Simulation summary

Y6In2CO [Fm-3m], neutral Y vacancy, 30-atom cell, from the pure elements by HSE (remark: doubtful: it includes the strain energy of another functional's geometry) -> formation energy E_f 2.03 eV
Zr₂Ir₃In₂ [No. 166], neutral iridium vacancy (V_Ir) (11-fold site), 28-atom cell, from the pure elements by GGA-PBEsol -> formation energy E_f 1.97 eV
W3MoSe7Te [Pm], neutral Te-on-Se antisite (site 6 of 7), 24-atom cell, from the pure elements by SevenNet-l3i5 (machine-learned potential) (remark: doubtful: it includes the strain energy of another functional's geometry) -> formation energy E_f 0.85 eV
Ag₃GaBi₃S₈ [No. 166], neutral silver interstitial (Agᵢ), 30-atom cell, from the pure elements by PET-OMAD-S (machine-learned potential) -> formation energy E_f -0.39 eV
K₃Pt₂O₄ [No. 63], neutral potassium vacancy (V_K) (6-fold site), 36-atom cell, from the pure elements by r²SCAN -> formation energy E_f 2.77 eV
Sr₃Ag₂Zn₂P₄ [No. 164], neutral silver vacancy (V_Ag), 33-atom cell, from the pure elements by optPBE-vdW (remark: doubtful: it includes the strain energy of another functional's geometry) -> formation energy E_f 0.01 eV
LaRh₂Zn₃ [No. 191], neutral rhodium on the zinc site (Rh_Zn), 36-atom cell, from the pure elements by HSE (remark: doubtful: it includes the strain energy of another functional's geometry) -> formation energy E_f 0.30 eV
Zr8Al2C3N3 [P-3m1], neutral C-on-N antisite (site 1 of 2), 48-atom cell, from the pure elements by HSE (remark: doubtful: it includes the strain energy of another functional's geometry) -> formation energy E_f 1.29 eV